First-principles data

a-HfO2 with F coverage of 6.7 nm⁻², surface Hf atom (bonded to 6 O, and to O of the adsorbate; 3.8 Å below the adsorbate-free surface's top heavy atom) beside reacted MoO2Cl2 (split into ClMoO2 (on Hf and O) and Cl (on Hf)), surface coverage 0.84 nm⁻² by HSE06 ΔSCF on r2SCAN+rVV10 geometries (remark: its lab check passed, but had no case like this; one small patch, and a learned potential made the glass; the surface is metastable, as it has a lower form; other products may be lower; less sure for a transition metal in a compound) -> Hf 4f7/2 binding energy shift relative to the substrate peak 0.23 eV
α-cristobalite SiO2(101) with 4.9 single silanols per nm², Hf atom (in Cl2H2HfN; bonded to N and 2 Cl, and to 2 O of the surface) of the adsorbed product of the step O-HfCl3* + NH3 → O-HfCl2(NH2)* + HCl (earlier: HfCl4 binds at O-H and loses Cl as HCl), coverage 0.61 per nm² by PBEsol ΔSCF on r2SCAN+rVV10 geometries (remark: not checked against measurements; the product may have lower forms; less sure for a transition metal in a compound) -> ΔBE(Hf 4f7/2) vs. gas-phase HfCl4 (reference Hf bonded to 4 Cl) -1.29 eV